{"compound": "wurtzite GaN", "space_group": "#186", "system": "Ga-site Pt, net spin moment: 1 μB for charge +2, 2 μB for charge +1", "method": "r²SCAN", "remark": "this method missed its lab check", "(2+/1+) thermodynamic transition level above the valence band edge [eV]": 0.08, "(2+/1+) thermodynamic transition level below the conduction band edge [eV]": 2.28}
{"compound": "zinc-blende GaSb", "space_group": "#216", "system": "P interstitial", "method": "r2SCAN+rVV10 with HSE06 band edges", "remark": "an unsure finite-size correction; not converged with the cell's size; a lower state may be missing; spin-orbit coupling matters here, and is left out; a charge may not be stable", "(1+/0) thermodynamic transition level above the valence band edge [eV]": 0.40, "donor ionization energy (1+/0) [eV]": 0.47, "acceptor ionization energy (0/1−) [eV]": 0.50, "(0/1−) thermodynamic transition level below the conduction band edge [eV]": 0.38}
{"compound": "4H-SiC", "space_group": "#186", "system": "Si-site Nb, at the 2a Wyckoff position with 4 C nearest neighbours, average distance 1.88 Å", "method": "G0W0@r2SCAN + r2SCAN relaxation energies", "remark": "less sure for a partly filled d or f shell; the host's gap may be too narrow; not converged with the cell's size; not checked against measurements", "(1+/0) thermodynamic transition level above the valence band edge [eV]": 2.29}
{"compound": "vanadium-for-tungsten substitution paired with an adjacent hydrogen adatom in free-standing 2H-phase monolayer WS2", "method": "dielectric-dependent range-separated hybrid r2SCAN", "remark": "the same atoms are lower as another defect; such values missed their lab check", "acceptor ionization energy (0/1−) [eV]": 2.21, "(0/1−) thermodynamic transition level below the conduction band edge [eV]": 0.72, "ε(0/-1) vs. vacuum [eV]": -4.22}
{"compound": "OH incorporated substitutionally on the selenium sublattice of a free-standing GaSe monolayer", "method": "r2SCAN+rVV10", "remark": "such values missed their lab check", "(1+/0) thermodynamic transition level above the valence band edge [eV]": 1.39, "donor ionization energy (1+/0) [eV]": 1.20, "ε(+1/0) vs. vacuum [eV]": -4.69, "acceptor ionization energy (0/1−) [eV]": 1.57, "(0/1−) thermodynamic transition level below the conduction band edge [eV]": 1.02, "ε(0/-1) vs. vacuum [eV]": -4.51}
{"compound": "zinc-blende BP", "space_group": "F-43m", "system": "Cr on B's site", "method": "HSE06", "remark": "less sure for a partly filled d or f shell; this method missed its lab check", "(1+/0) thermodynamic transition level above the valence band edge [eV]": 0.76, "donor ionization energy (1+/0) [eV]": 1.20, "acceptor ionization energy (0/1−) [eV]": 1.57, "(0/1−) thermodynamic transition level below the conduction band edge [eV]": 0.39}
{"compound": "alpha-Al2O3", "space_group": "R-3c", "system": "Y on Al's site, net spin 1 μB at charge +1 and 0 μB at charge 0", "method": "r²SCAN", "remark": "one charge would lose its carrier to a band; depends on the cell's size; this method missed its lab check", "(1+/0) thermodynamic transition level above the valence band edge [eV]": -0.07, "donor ionization energy (1+/0) [eV]": 7.22}
{"compound": "O-site N in amorphous In-Zn mixed oxide ([In]:[Zn] = 1:3)", "system": "on a fourfold-coordinated O site with Zn (1.97, 1.99, 2.06 Å) and In (2.22 Å) neighbors in the pristine host", "method": "HSE06", "remark": "a learned potential made the glass; not checked against measurements, and a related check on crystals missed; one site in one model", "(1+/1−) thermodynamic transition level above the valence band edge [eV]": 1.39}
{"compound": "Cl replacing one S atom in isolated 1L puckered GeS", "method": "dielectric-dependent range-separated hybrid r2SCAN", "remark": "the same atoms are lower as another defect; such values missed their lab check", "(1+/0) thermodynamic transition level above the valence band edge [eV]": 1.72, "donor ionization energy (1+/0) [eV]": 1.74, "ε(+1/0) vs. vacuum [eV]": -4.42, "acceptor ionization energy (0/1−) [eV]": 2.12, "(0/1−) thermodynamic transition level below the conduction band edge [eV]": 1.34, "ε(0/-1) vs. vacuum [eV]": -4.03}
{"compound": "zinc-blende SiGe", "space_group": "F-43m", "system": "Pd on Si's site, an ordered alloy, in its lowest form at each charge", "method": "HSE06", "remark": "the same atoms are lower as another defect; the spin is unsure; not checked against measurements", "(1+/0) thermodynamic transition level above the valence band edge [eV]": 0.24, "rate of change with pressure of E_T − E_V for the (+1/0) level [meV/GPa]": -7, "pressure coefficient of the depth of the (+1/0) charge transition level below the conduction band edge [meV/GPa]": -11}
{"compound": "adatom of Mo on the Se face of free-standing Janus 2H-MoSSe monolayer", "method": "HSE06", "remark": "the same atoms are lower as another defect; such values missed their lab check", "(1+/0) thermodynamic transition level above the valence band edge [eV]": 1.08, "donor ionization energy (1+/0) [eV]": 1.03, "ε(+1/0) vs. vacuum [eV]": -4.99, "acceptor ionization energy (0/1−) [eV]": 2.57, "(0/1−) thermodynamic transition level below the conduction band edge [eV]": -0.47, "ε(0/-1) vs. vacuum [eV]": -3.49}
{"compound": "ordered Hf0.5Zr0.5O2", "space_group": "#65", "system": "Al interstitial", "method": "HSE06", "remark": "a lower state may be missing; the host's gap may be too narrow; this method missed its lab check", "(3+/2+) thermodynamic transition level above the valence band edge [eV]": 4.91, "(3+/2+) thermodynamic transition level below the conduction band edge [eV]": 0.41}
{"compound": "ordered Sc0.125Al0.875N", "space_group": "#8", "system": "Sc-site Ba, alloy with ordered site occupancies", "method": "r2SCAN with HSE06 band edges", "remark": "the host's gap may be too narrow; this method missed its lab check", "(2+/1+) thermodynamic transition level above the valence band edge [eV]": 0.88, "(2+/1+) thermodynamic transition level below the conduction band edge [eV]": 4.47}
{"compound": "c-BN", "system": "Ti interstitial", "method": "DD-RSH-CAM", "remark": "a lower state may be missing; not converged with the cell's size; less sure for a partly filled d or f shell; a charge may not be stable; this method missed its lab check", "(1−/2−) thermodynamic transition level above the valence band edge [eV]": 6.49, "(1−/2−) thermodynamic transition level below the conduction band edge [eV]": 0.05}
{"compound": "β-Si3N4", "system": "Si-site Ir, net spin moment: 1 μB for charge -4, 0 μB for charge -5", "method": "r²SCAN", "remark": "an unsure charge correction; this method missed its lab check", "(4−/5−) thermodynamic transition level above the valence band edge [eV]": 4.80, "(4−/5−) thermodynamic transition level below the conduction band edge [eV]": 0.19}
{"compound": "freestanding 1T-SnS2 monolayer with one Cu adatom", "method": "rev-vdW-DF2", "remark": "depends on the cell's size; such values missed their lab check", "acceptor ionization energy (0/1−) [eV]": 1.54, "(0/1−) thermodynamic transition level below the conduction band edge [eV]": -0.06, "ε(0/-1) vs. vacuum [eV]": -5.40}